Calculated properties

Calculations on AgCuSn$_8$ (No. 21) with SOGGA yield a N(E) within ~0.4 eV of E$_F$ of 0.433 states/eV per atom and an energy relative to the composition-weighted average of AgSn$_4$ and CuSn$_4$ in their Ccce forms of 0.160 meV per atom.
With HSEsol, we obtain for a S-on-Se substitution (S$_\text{Se}$) (site 2 of 3) in a sheet of ordered MoSe$_{1.5}$Te$_{0.5}$ (1 out of 18) a calculated maximum gap around the Fermi energy of 1.792 eV and a calculated energy gap between occupied and unoccupied states of 1.792 eV.
With LDA, we obtain for the (0 0 1) surface plane of AgCuSb (No. 129) (12.6 Å thick) (remark: doubtful: it includes the strain energy of another functional's geometry) an E$_{surf}$ of 0.7 J/m².
Calculations on the (11-20) surface plane of BaIO$_6$Rh (No. 149) (5.2 Å thick) with mBEEF yield an electron affinity (EA) of 4.8 eV.
Calculations on a Cr-on-Au substitution (Cr$_\text{Au}$) in L10 AuCu (1 out of 16) with r2SCAN (remark: doubtful) yield a M$_{tot}$ per cell of 4.315 Bohr magnetons.
Calculations on CuIr$_2$Sc$_3$ (No. 123) with PET-OMAD-S (machine-learned potential) yield an incompressibility of 129 GPa.
Calculations on a neutral Ti vacancy in Ta3TiV2C6 (P3m1) (48-atom cell, from the pure elements) with MACE-MPA-0 (machine-learned potential) yield a formation energy of 5.9 eV.
Calculations on a Mo-on-vanadium substitution (Mo$_\text{V}$) (site 2 of 2) in InO$_8$V$_2$Y (No. 119) (1 out of 8) with mBEEF (remark: doubtful: it includes the strain energy of another functional's geometry) yield an energy of substitution of 2.2 eV.
Calculations on LaNbOP (No. 129) with HISS yield a calculated band gap of 0.0 eV.
With rMS-RPBEl, we obtain for the (111) surface of vacancy-ordered double perovskite Cs2HfBr6 (Fm-3m) (18.7 Å film) (remark: doubtful: it includes the strain energy of another functional's geometry) an E$_{surf}$ of 0.0 J/m².
Calculations on a Ce-on-Mo substitution (Ce$_\text{Mo}$) in tetragonal MoO$_4$Sr (1 out of 4) with r2SCAN yield a calculated maximum gap around the Fermi energy of 2.389 eV and a calculated energy gap between occupied and unoccupied states of 0.507 eV.
Calculations on a neutral Ti vacancy (site 3 of 4) in Ti5VC3 (Cmmm) (36-atom cell) with PBEsol yield a N(E) within ~0.4 eV of E$_F$ of 0.718 states/eV per atom.
With r2SCAN, we obtain for an Ir-on-Pt substitution (Ir$_\text{Pt}$) in PPd$_3$Pt (No. 12) (1 out of 6) a cell length a of 7.796 Å, a lattice parameter b of 7.861 Å, a c-axis length of 5.290 Å, an average distance from the dopant site to its 2 nearest neighbors of 2.313 Å and a volumetric strain based on volume per atom of -0.234 %.
Calculations on a neutral Pt-site vacancy (V$_\text{Pt}$) in In$_4$Pd$_3$Pt (No. 146) (calculated in a cell of 32 atoms) with r2SCAN (remark: doubtful) yield a N(E) within ~0.4 eV of E$_F$ of 0.288 states/eV per atom.
Calculations on a neutral F-site vacancy (V$_\text{F}$) in F$_6$GaY (No. 225) (calculated in a cell of 32 atoms) with r2SCAN yield a maximum change in position of a host atom of 0.277 Å.
Calculations on YScIn4N6 (C2/m) with PET-MAD-S 1.6 (machine-learned potential) yield an incompressibility of 171 GPa.
With HSE06, we obtain for a neutral N-site vacancy (V$_\text{N}$) (site 2 of 2) in N$_6$ScTi$_5$ (No. 12) (calculated in a cell of 36 atoms) a N(E) within ~0.4 eV of E$_F$ of 0.297 states/eV per atom.
Calculations on a neutral Si-site vacancy (V$_\text{Si}$) in Hf$_4$N$_2$Si (No. 63) (pure-element reservoirs, 42-atom supercell) with PET-MAD-S 1.6 (machine-learned potential) yield a formation energy of 2.3 eV.
With LDA, we obtain for a Sn-on-Si substitution (Sn$_\text{Si}$) in Si$_2$V (No. 139) (1 out of 18) (remark: doubtful: it includes the strain energy of another functional's geometry) an energy of substitution of 2.0 eV.
With DD-r2SCANH, we obtain for a Ca-on-Ba substitution (Ca$_\text{Ba}$) in BaCoH$_6$Na (No. 216) (1 out of 4) a calculated maximum gap around the Fermi energy of 5.845 eV and a calculated energy gap between occupied and unoccupied states of 5.845 eV.
With r2SCAN+D3(BJ), we obtain for CdMgO$_3$Zn (No. 10) a calculated maximum gap around the Fermi energy of 1.199 eV and a calculated energy gap between occupied and unoccupied states of 1.199 eV.
Calculations on a neutral native Se interstitial (Se$_\text{i}$) in AsSe$_3$Y$_4$ (No. 65) (calculated in a cell of 32 atoms) with BEEF-vdW yield a N(E) within ~0.4 eV of E$_F$ of 0.383 states/eV per atom.
With r2SCAN, we obtain for the (0 0 1) surface plane of AgAu (No. 74) (14.2 Å thick) a N(E) within ~0.2 eV of E$_F$ of 0.288 states/eV per atom.
Calculations on a neutral F vacancy (site 1 of 2) in Li2PbF6 (R3) (36-atom cell, from the pure elements) with r2SCAN+rVV10 (remark: doubtful: it includes the strain energy of another functional's geometry) yield a formation energy of 3.3 eV.
With PBEsol, we obtain for a neutral Al-site vacancy (V$_\text{Al}$) in Al$_2$BaSn$_2$ (No. 139) (pure-element reservoirs, 25-atom supercell) a formation energy of 0.0 eV.
With r2SCAN, we obtain for a neutral Si antisite on the Sn site (Si$_\text{Sn}$) (next to 1 Ge, 2 Si and 1 Sn) in ordered Sn$_{0.25}$Ge$_{0.625}$Si$_{0.125}$ (No. 8) (pure-element reservoirs, 32-atom supercell) a formation energy of -0.1 eV.
Calculations on a neutral H interstitial in La8GeSe7 (I4/mmm) (32-atom cell, from the pure elements) with PBEsol yield a formation energy of -0.1 eV.
With rSCAN, we obtain for H$_2$PdRb$_2$ (No. 139) an electron effective mass m* of 0.36 mₑ.
Calculations on a Ru-on-Ta substitution (Ru$_\text{Ta}$) in S$_2$Ta (No. 166) (with 25% ruthenium) with r2SCAN yield a N(E) within ~0.4 eV of E$_F$ of 0.470 states/eV per atom, an electron spin polarization in an energy window around E$_F$ of -19.82 %, a M$_{tot}$ per cell of 1.841 Bohr magnetons and a largest local magnetic moment (spin contribution) of 1.276 Bohr magnetons.
With r2SCAN+D3(BJ), we obtain for NbSeTi (No. 129) a V/N of 18 Å^3/atom.
With LDA, we obtain for the (101) surface of Ti5Se4 (I4/m) (6.5 Å film) (remark: doubtful: it includes the strain energy of another functional's geometry) an E$_{surf}$ of 1.7 J/m².
With r2SCAN+D3(BJ), we obtain for a neutral Cl-site vacancy (V$_\text{Cl}$) (site 3 of 3) in Cl$_3$Ti (No. 15) (calculated in a cell of 32 atoms) an average outward displacement of the defect's nearest neighbors of 0.291 Å and a maximum change in position of a host atom of 0.391 Å.